DFT results

1. layer of adsorbed NO on Si/Ti-terminated C54-phase TiSi₂(131) (lattice parameters a < b < c), slab cell with a surface area of 1.11 nm²: optB88-vdW//rev-vdW-DF2 (remark: not checked against measurements) mean adsorption energy per adsorbate at 0.9 per nm² (negative values mean binding) -3.78 eV, mean adsorption energy per adsorbate at 3.6 per nm² (negative values mean binding) -3.37 eV, mean adsorption energy per adsorbate at 5.4 per nm² (negative values mean binding) -2.99 eV, mean adsorption energy per adsorbate at 10.9 per nm² (negative values mean binding) -2.25 eV
2. exchange reaction WCl₆(g) + SiH(CH₃)₃(g) → WHCl₅(g) + SiCl(CH₃)₃(g): ωB97X-D3(BJ) W–Cl bond distance (reacting bond, first reactant) 2.27 Å, MBO(W–Cl) for the reacting bond in the first reactant 1.17, W partial charge in the first reactant (Hirshfeld scheme) 0.57 e, bond distance d(Si–H) (reactant 2, reacting bond) 1.49 Å, Mayer's bond order for the reacting silicon-hydrogen bond in the second-listed reactant 0.94, Hirshfeld (stockholder) charge of silicon in the second reactant 0.36 e
3. bare ruthenium(0001), tricarbonyl(2,3-dimethylbutadiene)ruthenium adsorbed on a full inhibitor layer of (dimethylamino)trimethylsilane (bound by SiMe3(NMe2) → SiC5H14N* + ½ H2; 1.9 per nm²), in-plane cell area 1.57 nm²: optB88-vdW//r2SCAN+rVV10 (remark: not checked against measurements; it binds more strongly between the inhibitors) molecular adsorption energy (negative if bound) -0.66 eV
4. beta-gallium sesquioxide, defect pair of an O interstitial and an O interstitial, charge 0, on the O site with 3 Ga at 1.84 to 1.94 Å, atom: O with 1 O at 1.47 Å and 3 Ga at 1.93 to 2.24 Å, bonded to the defect's own O: PBEsol ΔSCF on r2SCAN geometries (remark: such values missed their lab check) O 1s core-level shift relative to the same site in the perfect crystal 1.77 eV, O 1s core-level shift with respect to the site-averaged pristine bulk value 1.55 eV
5. an isolated pair of neutral F and Rh atoms, lowest electronic state found, relative to the separate atoms: scalar-relativistic Hartree-Fock (remark: not checked against measurements) interaction potential at an internuclear distance of 0.2 Å 7661.3 eV, interaction potential at an internuclear distance of 0.25 Å 4749.2 eV, interaction potential at an internuclear distance of 0.3 Å 3090.1 eV, interaction potential at an internuclear distance of 0.35 Å 2109.5 eV, interaction potential at an internuclear distance of 0.4 Å 1501.7 eV, interaction potential at an internuclear distance of 0.45 Å 1098.6 eV
6. bare TiN(100), reaction [C2H3O2]* + TiCl4 → Cl* + [C2H3O2]TiCl3* at a full inhibitor layer of acetic acid (bound by AcOH → C2H3O2* + ½ H2; 5.6 per nm²), 1.78 nm² cell: rev-vdW-DF2//r2SCAN+rVV10 (remark: not checked against measurements; an unconfirmed saddle) ETS relative to the separated reactants 0.05 eV
7. bare molybdenum(110), imidazole adsorbed, supercell area 1.12 nm², p_gas = 10 Pa: transition-state theory on rev-vdW-DF2//r2SCAN+rVV10 (remark: this method missed its lab check on desorption) log10 of the fractional coverage of physisorbed or chemisorbed intact molecules in equilibrium with the gas at 250 °C, not counting reactions 0.0
8. Cu in Fm-3m, F-O pair (F on Cu's site and interstitial O), 108-site supercell: PBEsol on rescaled r2SCAN geometries (remark: not checked against measurements; the interaction reaches far, so further shells and periodic images may matter) binding energy of the lowest-energy configuration found (positive = attractive) 0.737 eV
9. otherwise hydrogen-covered silicon (110) surface, reaction CH3* + H* → CH4(g) (recombinative desorption) at two bonded surface atoms (Si-CH3 and Ge-H), in-plane supercell area 1.25 nm²: HSE06-D3(BJ)//r2SCAN+rVV10 with a CCSD(T) cluster correction (remark: not checked against measurements) reaction energy with products at infinite separation 1.56 eV, surface reaction energy excluding product desorption 1.39 eV, E_des of the gaseous product 0.17 eV
10. interstitial O in amorphous InGaZnO4 (cooled at 270 K/ps), at a site where it rests at charge 0 as a peroxide ion, with O bonded to Zn at 2.00 Å, In at 2.07 Å, Ga at 2.30 Å, and O bonded to Ga at 1.95 Å, In at 2.31 Å, In at 2.56 Å, Fermi level at the conduction band minimum, against ½O2: r²SCAN (remark: a learned potential made the glass; not checked against measurements, and a related check on crystals missed; a single hole may be bound too weakly; one site in one model) defect formation energy E^f[X^q] for q = -1 0.18 eV
11. H-covered Si(110), reaction SnCl2(g) + H* → SnHCl2* (insertion in a surface bond) at a surface Si atom, 1.25 nm² cell: transition-state theory on HSE06-D3(BJ)//r2SCAN+rVV10 with a ωB97M-V cluster correction (remark: not checked against measurements) log10 reaction rate (s⁻¹ per free site, from the gas, 1 Torr, 400 °C) -7.5, log10 reaction rate (s⁻¹ per free site, from the gas, 1 Torr, 600 °C) -5.4, log10 reaction rate (s⁻¹ per free site, from the gas, 1 Torr, 800 °C) -4.0, log10 reaction rate (s⁻¹ per free site, from the gas, 1 Torr, 1000 °C) -3.1, common logarithm of the rate coefficient in s⁻¹ for reaction from the adsorbed state at T = 400 °C -0.5, common logarithm of the rate coefficient in s⁻¹ for reaction from the adsorbed state at T = 600 °C 2.5
12. t-HfO₂:Mg (P42/nmc) with 3.12% Mg on the cation sublattice and 1.56% charge-compensating V_O on the O sublattice, polar-phase (001) in-plane lattice, ε∥ = +1%, this phase in its lowest-energy epitaxial orientation, single quasirandom Hf₃₁MgO₆₃ supercell: r2SCAN+rVV10 (remark: not checked against measurements; the tetragonal cell is distorted, and is tetragonal only on average) shortest lattice parameter of the pseudocubic cell 5.039 Å, pseudocubic lattice parameter bpc, with apc ≤ bpc ≤ cpc 5.065 Å, maximum pseudocubic lattice parameter 5.275 Å
13. dissociation of gaseous ZrCl₄(PH₃) into ZrCl₄ and PH₃: r2SCAN-D4//ωB97X-D3(BJ) (remark: not checked against measurements) 0 K bond dissociation energy 0.38 eV
14. cubic nickel monoaluminide in Pm3̄m, substitutional Sn impurity at the Al site: LAK + defect scattering theory (remark: not checked against measurements) Δρ0/c in the dilute limit 0.676 μΩ cm per at.%
15. SiCl₄ on amorphous SiO₂ with fluorine at 4.1 per nm², adsorbed as the whole molecule, 0.69 per square nanometre: HSE06-D3//r2SCAN+rVV10 (remark: not checked against measurements; one small patch, and a learned potential made the glass; the surface is metastable, as it has a lower form) electronic adsorption energy ΔE_ads, exothermic negative -0.60 eV
16. gas-phase dissociative ionization e⁻ + SiHMe(OEt)2 → SiMe(OEt)2 + H⁺ + 2 e⁻: r2SCAN-D4//ωB97X-D3(BJ) (remark: not checked against measurements) thermodynamic threshold (T = 0 K) 17.44 eV
17. gas-phase ion-pair formation e⁻ + AlH(nBu) → AlH⁻ + nBu⁺ (rearranged) + e⁻: ωB97M-V//ωB97X-D3(BJ) (remark: not checked against measurements) thermodynamic threshold (T = 0 K) 8.54 eV
18. β-Si3N4 in P63/m, O on N's site, 2c (on the threefold axis) N site, charge -1, no free-carrier scattering, 1e20 defects/cm³: r2SCAN + T-matrix and Boltzmann transport (remark: this method missed its lab check on dopants that give free carriers; this method makes the pure crystal's conductivity far too high) mean phonon-defect scattering rate τ⁻¹ at 2 THz from the mass perturbation VM alone 0.00064 ns⁻¹, mean phonon-defect scattering rate τ⁻¹ at 3 THz from the mass perturbation VM alone 0.0044 ns⁻¹, mean phonon-defect scattering rate τ⁻¹ at 4 THz from the mass perturbation VM alone 0.0091 ns⁻¹, mean phonon-defect scattering rate τ⁻¹ at 6 THz from the mass perturbation VM alone 0.072 ns⁻¹, mean phonon-defect scattering rate τ⁻¹ at 8 THz from the mass perturbation VM alone 0.42 ns⁻¹, mean phonon-defect scattering rate τ⁻¹ at 12 THz from the mass perturbation VM alone 4.3 ns⁻¹
19. monoclinic HfO2 in P21/c, B on Hf's site, charge -1, B relaxed off the site, like an interstitial beside a vacancy, no free-carrier scattering, 1e20 defects/cm³, axes a < b < c: PBEsol (partly with r2SCAN force constants) + T-matrix and Boltzmann transport (remark: the same calculation in r2SCAN missed its lab check on dopants that give free carriers; the defect's scattering is probably a little low; the host's anharmonic force constants fit less well than usual) lattice thermal conductivity along the a axis at 300 K 9.78 W/(m K), phonon thermal conductivity in the b direction at 300 K 11.0 W/(m K), κph (⊥ ab, T = 300 K) 8.60 W/(m K)
20. shorted capacitor of polar (Pca21) Hf0.5Zr0.5O2 (001) on W(110) and under Mo(110), 8 cation planes thick, ordered alloy, bcc W and bcc Mo strained to fit the film, abrupt single-domain model, polarization counted from cubic fluorite, polarized away from the top interface, planes counted from the interface that the polarization points away from: r2SCAN+rVV10 (remark: not checked against measurements) out-of-plane polar cation–anion displacement in cation layer 2 0.29 Å, out-of-plane polar cation–anion displacement in cation layer 3 0.30 Å, out-of-plane polar cation–anion displacement in cation layer 4 0.30 Å, out-of-plane polar cation–anion displacement in cation layer 5 0.31 Å, out-of-plane polar cation–anion displacement in cation layer 6 0.31 Å, out-of-plane polar cation–anion displacement in cation layer 7 0.31 Å
21. gas-phase dissociation GeCl4(PMe3)⁻ → GeCl3(PMe3)⁻ (as loosely held pieces) + Cl: ωB97M-V//ωB97X-D3(BJ) (remark: not checked against measurements) reaction energy for dissociation at 0 K 1.71 eV
22. hydroxylated bixbyite In2O3(111), with 3.4 bridging OH per nm², gain peak (mostly the antisymmetric C-H stretch of CH3 bonded to Si) in the infrared difference spectrum (after less before, reacting groups only, field normal to the surface, 20 cm-1 line width) of the step O-H* + SiMe3(NMe2) → O-SiMe3* + HNMe2, 1.8 nm² cell: r2SCAN+rVV10 (remark: not checked against measurements; noisy force constants; the product may have lower forms) IR intensity gained per cell (single-line equivalent at equal height) 21 km/mol
23. amorphous Al₂O₃ film surface with an areal OH density of 7.2/nm², reaction O-[C4H11Si]* + MoCl5 → O-MoCl4* + [C4H11Si]Cl at a full inhibitor layer of butylsilane (bound by SiH3(nBu) + H* → SiC4H11* + H2; 2.7 per nm²), in-plane cell area 1.11 nm²: optB88-vdW//r2SCAN+rVV10 (remark: not checked against measurements; an unconfirmed saddle; one patch of a glass that a learned potential made; the slab has a lower form) ETS relative to the separated reactants -0.49 eV, ETS − EIS, with the adsorbed state as initial state (IS) 0.67 eV
24. Mo-site Ba in free-standing 2H-MoS₂ single layer: HSE06 (remark: the same atoms are lower as another defect; a lower bound, as the guest's own compounds aren't counted; not checked against measurements) E^f(q = 0) at the Mo-rich limit, Ba chemical potential set by bulk bcc Ba 6.21 eV, E^f(q = 0) at the S-rich limit, Ba chemical potential set by bulk bcc Ba 3.29 eV